First-principles data

HSE06 on r2SCAN geometries predicts that an O atom (bonded to 2 In, 1 Ga and 1 Zn; 2.79 Å from the defect) at an O vacancy holding one H (charge +1; as H on metal; the missing O was bonded to 2 Ga and 1 Zn; nearest metals Ga at 1.8 Å, Zn at 2.0 Å, Ga at 2.8 Å, Zn at 3.2 Å and In at 3.3 Å) in amorphous InGaZnO₄ (a-InGaZnO₄) (remark: such values missed their lab check; a learned potential made the glass) has an oxygen-17 quadrupolar coupling C_Q of 2.47 MHz.